Task: estimate the DFT-PBEsol result for a tantalum-for-niobium substitution in hexagonal TiNbGaC (P-6m2, hexagonal) (1 of 8 replaced).
Answer: substitution energy E_sub 0.0 eV

Q: What does optB88-vdW give for an arsenic-for-nitrogen substitution (site 2 of 2) in orthorhombic MgGeN2 (Pna21, orthorhombic) (1 of 16 replaced) (remark: doubtful: it includes the strain energy of another functional's geometry)?
A: The substitution energy E_sub is 2.8 eV.

Q: What does DFT-HSE06 give for Si substituting for As (site 1 of 2) in In2Al3PAs4 (I-4m2) (1 in 12) (remark: doubtful: it includes the strain energy of another functional's geometry)?
A: The substitution energy E_sub is 2.3 eV.

Task: estimate the DFT-r2SCAN result for a cadmium-for-copper substitution in trigonal CaCuAs (P31m, trigonal) (1 of 9 replaced).
Answer: substitution energy E_sub 0.7 eV

Q: What does DFT-PBEsol give for a silver-for-nickel substitution in tetragonal NiAl2O4 (I41/amd, tetragonal) (1 of 4 replaced)?
A: The substitution energy E_sub is 1.4 eV.

Q: What does DFT-HSE06 give for a zinc-for-gallium substitution (8-fold site) in orthorhombic La2Pt4PdGa3 (C222, orthorhombic) (1 of 9 replaced) (remark: doubtful: it includes the strain energy of another functional's geometry)?
A: The substitution energy E_sub is 0.2 eV.

Q: What does DFT-r2SCAN give for a tantalum-for-scandium substitution in tetragonal ScHfIr2 (P4/mmm, tetragonal) (1 of 8 replaced)?
A: The substitution energy E_sub is 1.8 eV.

Task: estimate the DFT (LDA) result for a bromine-for-selenium substitution (site 2 of 2) in monoclinic Y5SbSe4 (C2/m, monoclinic) (1 of 20 replaced) (remark: doubtful: it includes the strain energy of another functional's geometry).
Answer: substitution energy E_sub 1.3 eV

Q: What does r2SCAN+rVV10 give for an arsenic-for-germanium substitution (4-fold site) in tetragonal BaIrGe3 (I4mm, tetragonal) (1 of 15 replaced)?
A: The substitution energy E_sub is -0.4 eV.

Q: What does DFT-r2SCAN give for Ag substituting for Cu in CuAl5 (P-3m1) (1 in 4)?
A: The substitution energy E_sub is 0.3 eV.

Task: estimate the DFT-PBEsol result for an indium-for-cadmium substitution in orthorhombic Cd2GeAs4 (Pnma, orthorhombic) (1 of 8 replaced) (remark: doubtful).
Answer: substitution energy E_sub 0.3 eV

Q: What does DFT-HSE06 give for a boron-for-silicon substitution in tetragonal BeSiSb2 (I-42d, tetragonal) (1 of 8 replaced) (remark: doubtful: it includes the strain energy of another functional's geometry)?
A: The substitution energy E_sub is 1.4 eV.

Task: estimate the vdW-DF-cx result for Pd substituting for V in WV2O6 (P42/mnm) (1 in 8) (remark: doubtful: it includes the strain energy of another functional's geometry).
Answer: substitution energy E_sub 4.8 eV

Task: estimate the DFT-HSE06 result for a lead-for-gallium substitution (site 2 of 2) in monoclinic In2GeGa2Te5 (Cm, monoclinic) (1 of 6 replaced).
Answer: substitution energy E_sub -0.3 eV

Task: estimate the DFT-r2SCAN result for a silicon-for-copper substitution (site 1 of 2) in kesterite Cu2ZnSnSe4 (I-4, tetragonal) (1 of 8 replaced).
Answer: substitution energy E_sub 2.6 eV

Q: What does DFT-r2SCAN give for P substituting for O in YCu3O4 (Pm-3n) (1 in 16)?
A: The substitution energy E_sub is 4.1 eV.

Task: estimate the DFT-HSE06 result for a zinc-for-indium substitution (site 2 of 2) in rhombohedral BaIrIn2 (R3m, rhombohedral) (1 of 16 replaced).
Answer: substitution energy E_sub 0.3 eV

Task: estimate the r2SCAN+SOC result for La substituting for Y in Y2ScAlN4 (C2/m) (1 in 8) (remark: doubtful: the cells may differ in a second way, such as a distortion that only some of them made, so their differences needn't come from the stated change).
Answer: substitution energy E_sub 1.6 eV

Task: estimate the SCAN+rVV10 result for Rh substituting for V in B-V2O5 (C2/c) (1 in 8) (remark: doubtful: it includes the strain energy of another functional's geometry).
Answer: substitution energy E_sub 6.8 eV

Task: estimate the DFT (LDA) result for a fluorine-for-oxygen substitution (site 3 of 3) in monoclinic Sc3NO3 (P21/m, monoclinic) (1 of 12 replaced) (remark: doubtful: it includes the strain energy of another functional's geometry).
Answer: substitution energy E_sub 0.5 eV

Q: What does DFT-HSE06 give for Cd substituting for Au in L10 AuCu (P4/mmm) (1 in 16)?
A: The substitution energy E_sub is 0.1 eV.

Q: What does DFT-HSE06 give for an oxygen-for-carbon substitution in cubic Ta3Al2C (P4132, cubic) (1 of 4 replaced) (remark: doubtful: it includes the strain energy of another functional's geometry)?
A: The substitution energy E_sub is -1.7 eV.

Task: estimate the DFT-PBEsol result for an arsenic-for-tin substitution in trigonal YNiSn (P31m, trigonal) (1 of 9 replaced).
Answer: substitution energy E_sub -0.2 eV

Q: What does DFT-r2SCAN give for a molybdenum-for-manganese substitution in tetragonal Hf2MnB2 (P4/mbm, tetragonal) (1 of 6 replaced)?
A: The substitution energy E_sub is 0.1 eV.